DFT results

Formula & Space group & System & Functional & Result \\
\hline
Ir3Si5 & P21/c & interstitial Ni & the study of a defect (r²SCAN, against HSE06's band edges) & E_f(defect) at EF = (EV + EC)/2 for the most favorable chemical potentials 0.42 eV; midgap interstitial formation energy E_form relative to the elemental phase -0.26 eV \\
tetragonal MgCdSe2 & P-4m2 & Na dopant on a Cd site & the study of a defect (r²SCAN+rVV10, against HSE06's band edges, with one trapped carrier's self-interaction removed) & E_f(defect) at EF = (EV + EC)/2 for the most favorable chemical potentials 0.65 eV \\
HfTaN3 & Pnma & Sb on Hf's site & the study of a defect (r²SCAN, against HSE06's band edges) & E_f(defect) at EF = (EV + EC)/2 for the most favorable chemical potentials 4.36 eV; E_form (lowest-energy defect site, midgap EF, growth conditions favouring the defect) 4.36 eV \\
orthorhombic Pb5Zr2Ti3O15 & Pmm2 & Co in an interstitial position & the study of a defect (r²SCAN, against HSE06's band edges, with one trapped carrier's self-interaction removed) & E_f(defect) at EF = (EV + EC)/2 for the most favorable chemical potentials 0.72 eV; midgap interstitial formation energy E_form relative to the elemental phase 0.72 eV \\
triclinic Y4Al4O11 & P1 & Ni dopant on an Al site & the study of a defect (r²SCAN, against HSE06's band edges) & E_f(defect) at EF = (EV + EC)/2 for the most favorable chemical potentials 2.73 eV \\
15R-ZnS & - & Si dopant on a S site & the study of a defect (r²SCAN, against HSE06's band edges) & E_f(defect) at EF = (EV + EC)/2 for the most favorable chemical potentials 2.94 eV \\
As2O5 & P41212 & Ge on As's site & the study of a defect (r²SCAN, against HSE06's band edges, with one trapped carrier's self-interaction removed) & E_f(defect) at EF = (EV + EC)/2 for the most favorable chemical potentials 1.50 eV \\
wurtzite AlN & - & H in an interstitial position & the study of a defect (r²SCAN, against HSE06's band edges) & E_f(defect) at EF = (EV + EC)/2 for the most favorable chemical potentials 2.62 eV \\
M-type LuTaO4 & C2/c & Ta on Lu's site & the study of a defect (r²SCAN, against HSE06's band edges) & E_f(defect) at EF = (EV + EC)/2 for the most favorable chemical potentials -1.22 eV \\
orthorhombic Ag2SiSe3 & Cmc2_1 & Co dopant on a Si site & the study of a defect (r²SCAN+rVV10, against HSE06's band edges) & E_f(defect) at EF = (EV + EC)/2 for the most favorable chemical potentials 0.58 eV \\
K2NiF4-type Ba2ZrO4 & - & Ti dopant on a Zr site & the study of a defect (r²SCAN, against HSE06's band edges, with one trapped carrier's self-interaction removed) & E_f(defect) at EF = (EV + EC)/2 for the most favorable chemical potentials 0.33 eV \\
cubic In3AlP4 & P-43m & Hg dopant on an In site & the study of a defect (r²SCAN, against HSE06's band edges) & E_f(defect) at EF = (EV + EC)/2 for the most favorable chemical potentials 0.66 eV \\
Sb8Se3S9 & P-1 & interstitial Zn & the study of a defect (r²SCAN+rVV10, against HSE06's band edges) & E_f(defect) at EF = (EV + EC)/2 for the most favorable chemical potentials 0.95 eV; midgap interstitial formation energy E_form relative to the elemental phase -0.46 eV \\
rhombohedral ZnBeS2 & R3m & P dopant on a S site & the study of a defect (r²SCAN, against HSE06's band edges, with one trapped carrier's self-interaction removed) & E_f(defect) at EF = (EV + EC)/2 for the most favorable chemical potentials 0.69 eV; E_form (lowest-energy defect site, midgap EF, growth conditions favouring the defect) 0.43 eV \\
triclinic La2Mo2O9 & P1 & Cu in an interstitial position & the study of a defect (r²SCAN, against HSE06's band edges) & E_f(defect) at EF = (EV + EC)/2 for the most favorable chemical potentials 0.27 eV; copper interstitial defect formation energy relative to the pure element, with the Fermi level at midgap 0.27 eV \\
monoclinic SiTeS & P2_1/c & Sb dopant on a Si site & the study of a defect (r²SCAN+rVV10, against HSE06's band edges) & E_f(defect) at EF = (EV + EC)/2 for the most favorable chemical potentials 1.71 eV \\
tetragonal AgCuHgSiSe4 & I-4 & B dopant on a Si site & the study of a defect (r²SCAN, against HSE06's band edges) & E_f(defect) at EF = (EV + EC)/2 for the most favorable chemical potentials 1.06 eV \\
CdZnSi2P4 & I-4 & Li on Cd's site & the study of a defect (r²SCAN, against HSE06's band edges) & E_f(defect) at EF = (EV + EC)/2 for the most favorable chemical potentials 0.32 eV \\
orthorhombic ZrTiO4 & P2_12_12 & Cu in an interstitial position & the study of a defect (r²SCAN, against HSE06's band edges, with one trapped carrier's self-interaction removed) & E_f(defect) at EF = (EV + EC)/2 for the most favorable chemical potentials 0.41 eV; midgap interstitial formation energy E_form relative to the elemental phase 0.41 eV \\
monoclinic Cu2ZnGeTeS3 & Cm & Mo dopant on a Cu site & the study of a defect (r²SCAN, against HSE06's band edges) & E_f(defect) at EF = (EV + EC)/2 for the most favorable chemical potentials 3.47 eV \\
monoclinic Zn3Ga2Se6 & C2 & Se vacancy & the study of a defect (r²SCAN, against HSE06's band edges) & E_f(defect) at EF = (EV + EC)/2 for the most favorable chemical potentials 1.91 eV \\
MgO & Fm-3m & Pd on Mg's site & the study of a defect (r²SCAN, against HSE06's band edges) & E_f(defect) at EF = (EV + EC)/2 for the most favorable chemical potentials 1.43 eV \\
B20 RuSi & - & K in an interstitial position & the study of a defect (r²SCAN, against HSE06's band edges) & E_f(defect) at EF = (EV + EC)/2 for the most favorable chemical potentials 11.40 eV \\
triclinic Sr7V4Te12O41 & P-1 & Sb dopant on a Te site & the study of a defect (r²SCAN, against HSE06's band edges) & E_f(defect) at EF = (EV + EC)/2 for the most favorable chemical potentials 0.96 eV \\
Ca3Si2O7 & P21/c & interstitial Ni & the study of a defect (r²SCAN, against HSE06's band edges) & E_f(defect) at EF = (EV + EC)/2 for the most favorable chemical potentials 2.29 eV; nickel interstitial defect formation energy relative to the pure element, with the Fermi level at midgap 2.29 eV \\
orthorhombic CdZn4Te4Se & Imm2 & Cu dopant on a Zn site & the study of a defect (r²SCAN+rVV10, against HSE06's band edges, with one trapped carrier's self-interaction removed) & E_f(defect) at EF = (EV + EC)/2 for the most favorable chemical potentials -0.03 eV; E_form (lowest-energy defect site, midgap EF, growth conditions favouring the defect) -0.03 eV \\
rhombohedral Ba3La4O9 & R3 & Mg in an interstitial position & the study of a defect (r²SCAN, against HSE06's band edges) & E_f(defect) at EF = (EV + EC)/2 for the most favorable chemical potentials -0.97 eV; midgap interstitial formation energy E_form relative to the elemental phase -1.46 eV \\
β-SnS & - & F in an interstitial position & the study of a defect (r²SCAN+rVV10, against HSE06's band edges) & E_f(defect) at EF = (EV + EC)/2 for the most favorable chemical potentials 1.14 eV; midgap interstitial formation energy E_form relative to the elemental phase -2.33 eV \\
tetragonal Al2SiTe & I-42d & Zn dopant on an Al site & the study of a defect (r²SCAN, against HSE06's band edges) & E_f(defect) at EF = (EV + EC)/2 for the most favorable chemical potentials 0.74 eV \\
sinoite (Si2ON2) & - & As in an interstitial position & the study of a defect (r²SCAN, against HSE06's band edges) & E_f(defect) at EF = (EV + EC)/2 for the most favorable chemical potentials 5.52 eV; midgap interstitial formation energy E_form relative to the elemental phase 5.52 eV \\
beta-CdP2 & - & Co in an interstitial position & the study of a defect (r²SCAN, against HSE06's band edges) & E_f(defect) at EF = (EV + EC)/2 for the most favorable chemical potentials 2.66 eV; midgap interstitial formation energy E_form relative to the elemental phase 1.42 eV \\
rhombohedral ZnInAsSe & R3m & H in an interstitial position & the study of a defect (r²SCAN+rVV10, against HSE06's band edges) & E_f(defect) at EF = (EV + EC)/2 for the most favorable chemical potentials 1.84 eV \\